First-principles data

Tl2NbO3F (I4mm) by vdW-DF2 -> orientationally averaged effective hole mass (harmonic average) 1.863 m_0
Be$_8$HfTa$_3$ (Fmmm) by SCAN+rVV10 -> enthalpy of formation -0.17 eV/atom
Au9Li2Cu (Cmmm) by r²SCAN+rVV10 (remark: doubtful: it includes the strain energy of another functional's geometry) -> enthalpy of formation -0.18 eV/atom
MgZrF$_6$ (P4/mmm), (001) in-plane biaxial strain of +2.4% by GGA-PBEsol -> elastic strain energy 12.48 meV per atom, mean in-plane normal stress in the tension-positive convention 5.256 GPa
Mo$_2$GaC MAX phase (P6$_3$/mmc) by r2SCAN meta-GGA -> unit cell dimension a 3.063 Å, lattice constant c 13.07 Å, mass density 8.557 g/cm³, mean NN distance 2.275 Å, minimum distance from Ga to its nearest neighbors 2.749 Å, largest Ga–ligand distance in the first coordination shell 3.063 Å [experiment: a = 3.01, c = 13.18 Å (MAX phase), density 8.79 g/cm³ (theoretical density from lattice parameters)]
MgLa$_2$Co$_2$ (Cmmm), [001] axis strained uniaxially by +1.2% by GGA-PBEsol -> DOS within ~0.2 eV of E$_F$ 1.154 states/eV per atom, electron spin polarization in an energy window around E$_F$ -29.66 %, largest on-site spin moment 0.866 μ_B, elastic strain energy 0.209 meV per atom, σ$_{uniaxial}$ (tensile > 0) 0.509 GPa
BaAg$_2$SiO$_3$Se (Cmm2) by r2SCAN meta-GGA -> cell volume per atom 17.9 A^3/atom
In$_2$PAs (P3m1) by HSE06 hybrid DFT (remark: doubtful: it includes the strain energy of another functional's geometry) -> ΔE relative to the P$\bar{3}$m1 ordered structure (12% unlike pairs) 1.586 meV per atom